DFT results

With SevenNet-0 (machine-learned potential), we obtain for NaLaZr2O6 [Amm2] a formation energy from the elements of -3.13 eV/atom.
Calculations on tetragonal Co₃NiSi₈ [I4/mmm] (+2% biaxial strain parallel to (001), zero out-of-plane strain) with DFT (PBEsol) yield a N(E) within ~0.4 eV of EF of 0.295 states/eV per atom.
Calculations on tetragonal SnSiGe₂ [P-4m2] with DFT (PBE) yield an a of 4.158 angstrom, a lattice constant c of 5.933 angstrom, a density of 4.728 g/cc, a ⟨dNN⟩ of 2.514 angstrom, a min. Ge–1NN distance of 2.472 angstrom and a maximum first-shell bond length around germanium of 2.641 angstrom.
Calculations on orthorhombic PtCo₅Si₃ [Amm2] (same cell size and shape as PtPd₅Si₃) with DFT (LDA) yield a N(E) within ~0.2 eV of EF of 1.387 states/eV per atom, a spin polarisation near the Fermi level of -72.19 % and a largest single-site spin moment (m_max) of 1.175 Bohr magnetons.
Calculations on tetragonal HfSn₃O₆ [P4/mmm] with r²SCAN0 yield a computed bandgap energy of 3.77 eV.
Calculations on monoclinic Zr₂TiN₃ [C2/m] with DFT (PBE) yield a N(E) within ~0.4 eV of EF of 0.360 states/eV per atom and an energy per atom referenced to the C2/m-ordered phase with 44% unlike pairs of -4.854 meV atom⁻¹.
Calculations on face-centered cubic Ru with DFT (PBE) yield a N(E) within ~0.2 eV of EF of 1.110 states/eV per atom, a Fermi-surface average of vF of 6.660 10⁵ m/s, a shear modulus (VRH average) of 189.5 GPa, a Hill-averaged Young's modulus of 472.8 GPa, a C11 of 479.8 GPa and a C12 of 228.1 GPa. When Ru (P63/mmc) is measured, the shear modulus is 172 GPa and the Young's modulus is 414 GPa (static).
Calculations on hexagonal Eu₂Sc₂CAs₂ [P-6m2] with SevenNet-l3i5 (machine-learned potential) yield a C44 of 27.84 GPa, a Poisson's ratio νH in the Hill approximation of 0.356, a polycrystalline longitudinal sound velocity of 4.130 km/s, an isotropic aggregate VS of 1.951 km/s and an elastic Debye temperature θD of 227.1 K.
With PBE+D3, we obtain for rock-salt NaF a computed bandgap energy of 6.63 eV. Experimentally, NaF (Fm-3m) has a band gap of 11.6 eV (NaCl structure).
Calculations on cubic PtAl₂ [Fm-3m] (same cell size and shape as PtIn₂) with MACE-MPA-0 (machine-learned potential) yield a bulk modulus of 28 GPa.
Calculations on AlB5P6 [Amm2] (at 1.5 GPa) with GFN1-xTB (tight binding) yield a volume of 16.4 Å3/atom.
With mBJ, we obtain for rhombohedral ScAl₅N₆ [R32] a computed bandgap energy of 3.81 eV.